DFT results

Q: What does transition-state theory on r2SCAN+rVV10 give for the reaction [C4H9O3P]H* + Hf(NMe2)4 → [C4H9O3P]Hf(NMe2)3* + HNMe2 (Hf(NMe2)4 = tetrakis(dimethylamido)hafnium) at a full inhibitor layer of butylphosphonic acid (bound by BuPO3H2 → PC4H10O3* + ½ H2; 5.6 per nm²), less one molecule per cell, on bare TiN(100) (1.78 nm² cell, gas at 10 Pa) (remark: not checked against measurements; an unconfirmed saddle; with estimated vibrations)?
A: The activation energy of the reaction from the adsorbed state, from the local Arrhenius slope at 250 °C is 1.42 eV, the log10 of the frequency factor for reaction of the adsorbed molecule in s⁻¹ at 250 °C is 7.8, the log10 k_fwd (k_fwd in s⁻¹, adsorbed reactant) at 250 °C is -5.9, the log10 k_r (reverse reaction, k_r in s⁻¹) at 250 °C is 12.3 and the log10 of the reaction probability at 250 °C is -20.4.

Task: estimate the transition-state theory on r2SCAN+rVV10 result for the reaction O-H* + Ru(EtCp)2 → O-Ru(EtCp)* + EtCpH (Ru(EtCp)2 = bis(ethylcyclopentadienyl)ruthenium) at a full inhibitor layer of methanesulfonic acid (bound by MeSO3H + OH* → CH3SO3* + H2O; 3.4 per nm²) on amorphous SiO₂ film surface with an areal OH density of 4.1/nm² (1.45 nm² cell, gas at 10 Pa) (remark: not checked against measurements; a spectator ligand has slipped on or left its metal; one patch of a glass that a learned potential made; the slab has a lower form; with estimated vibrations).
Answer: activation energy of the reaction from the adsorbed state, from the local Arrhenius slope at 250 °C 3.64 eV, log10 of the frequency factor for reaction of the adsorbed molecule in s⁻¹ at 250 °C 11.1, log10 k_fwd (k_fwd in s⁻¹, adsorbed reactant) at 250 °C -24.0, log10 k_r (reverse reaction, k_r in s⁻¹) at 250 °C 12.7 and log10 of the reaction probability at 250 °C -35.8

Q: What does transition-state theory on r2SCAN+rVV10 give for the reaction Si-H* + Ru(dmpd)2 → Si-Ru(dmpd)* + Hdmpd (with further changes of bonds; Ru(dmpd)2 = bis(2,4-dimethylpentadienyl)ruthenium) on Si(100)-(2×1):H with one H per dimer atom (1.18 nm² cell, gas at 10 Pa) (remark: this method missed its lab check on sticking probabilities; a lower path may exist; crowded by its periodic images; the saddle may be that of another motion; with estimated vibrations)?
A: The activation energy of the reaction from the adsorbed state, from the local Arrhenius slope at 250 °C is 1.37 eV, the log10 of the frequency factor for reaction of the adsorbed molecule in s⁻¹ at 250 °C is 9.9, the log10 k_fwd (k_fwd in s⁻¹, adsorbed reactant) at 250 °C is -3.3, the log10 k_r (reverse reaction, k_r in s⁻¹) at 250 °C is 0.1 and the log10 of the reaction probability at 250 °C is -16.2.

Q: What does transition-state theory on ωB97M-V//r2SCAN+rVV10 give for the reaction [C2H3O2]* + Hf(MeCp)2Me2 → Me* + [C2H3O2]Hf(MeCp)2Me (Hf(MeCp)2Me2 = dimethylbis(methylcyclopentadienyl)hafnium) at a full inhibitor layer of acetic acid (bound by AcOH + NH2* → C2H3O2* + NH3; 4.3 per nm²), less one molecule per cell, on a-Si₃N₄ with 4.3 NH₂/nm² and 4.3 NH/nm² (1.16 nm² cell, gas at 10 Pa) (remark: not checked against measurements; crowded by its periodic images; from a constrained structure, not a true saddle; its edge-sharing tetrahedra may be unusually reactive; one patch of a glass that a learned potential made; the slab has a lower form; with estimated vibrations)?
A: The activation energy of the reaction from the adsorbed state, from the local Arrhenius slope at 250 °C is 1.74 eV and the log10 k_fwd (k_fwd in s⁻¹, adsorbed reactant) at 250 °C is -4.8.

Task: estimate the transition-state theory on HSE06-D3(BJ)//r2SCAN+rVV10 result for the reaction O-H* + Hf(NMe2)4 → O-Hf(NMe2)3* + HNMe2 (Hf(NMe2)4 = tetrakis(dimethylamido)hafnium) at a full inhibitor layer of acetylacetone (enol) (bound by Hacac + OH* → C5H7O2* + H2O; 3.6 per nm²), less one molecule per cell, on amorphous Al₂O₃ film surface with an areal OH density of 7.2/nm² (1.11 nm² cell, gas at 10 Pa) (remark: not checked against measurements; an unconfirmed saddle; one patch of a glass that a learned potential made; the slab has a lower form; with estimated vibrations).
Answer: activation energy of the reaction from the adsorbed state, from the local Arrhenius slope at 250 °C 1.42 eV, log10 k_fwd (k_fwd in s⁻¹, adsorbed reactant) at 250 °C -6.1, log10 k_r (reverse reaction, k_r in s⁻¹) at 250 °C 11.4 and log10 of the reaction probability at 250 °C -18.8

Task: estimate the transition-state theory on rev-vdW-DF2//r2SCAN+rVV10 result for the reaction MoO2Cl2 → MoO2Cl* + Cl* at a full inhibitor layer of ethanol (bound by EtOH → C2H5O* + ½ H2; 4.7 per nm²), less one molecule per cell, on bare Cu(111) (1.48 nm² cell, gas at 10 Pa) (remark: not checked against measurements; the inhibitors move aside, over an unknown barrier; with estimated vibrations).
Answer: activation energy of the reaction from the adsorbed state, from the local Arrhenius slope at 400 °C 0.22 eV, log10 k_fwd (k_fwd in s⁻¹, adsorbed reactant) at 400 °C 11.6, log10 k_r (reverse reaction, k_r in s⁻¹) at 400 °C 11.2 and log10 of the forward turnover frequency in s⁻¹ at 400 °C, neglecting the reverse reaction 4.2

Q: What does transition-state theory on rev-vdW-DF2//r2SCAN+rVV10 give for the reaction Ru(EtCp)2 → C14H17Ru* + H* (by C-H scission; Ru(EtCp)2 = bis(ethylcyclopentadienyl)ruthenium) at a full inhibitor layer of pyridine (bound by pyridine → pyridine*; 2.5 per nm²), less one molecule per cell, on clean Ru(0001) (1.57 nm² cell, gas at 10 Pa) (remark: not checked against measurements; with estimated vibrations)?
A: The activation energy of the reaction from the adsorbed state, from the local Arrhenius slope at 250 °C is 0.96 eV, the log10 k_fwd (k_fwd in s⁻¹, adsorbed reactant) at 250 °C is 3.6, the log10 k_r (reverse reaction, k_r in s⁻¹) at 250 °C is 9.9 and the log10 of the reaction probability at 250 °C is -5.6.

Task: estimate the transition-state theory on rev-vdW-DF2//r2SCAN+rVV10 result for the reaction C5H7O2* + H2O → Hacac + OH* at a full inhibitor layer of acetylacetone (enol) (bound by Hacac + OH* → C5H7O2* + H2O; 2.8 per nm²) on wurtzite-type CoO(0001) surface with a bridging OH coverage of 5.7 nm⁻² (model of the native oxide of Co) (1.40 nm² cell, gas at 10 Pa) (remark: r2SCAN+rVV10 missed its lab check on layers' densities and losses; a higher saddle may lie on the way; a lower path may exist; includes a rearrangement of the surface; the saddle may be that of another motion; this method nearly closes the oxide's gap).
Answer: activation energy of the reaction from the adsorbed state, from the local Arrhenius slope at 250 °C 1.60 eV and log10 k_fwd (k_fwd in s⁻¹, adsorbed reactant) at 250 °C -1.6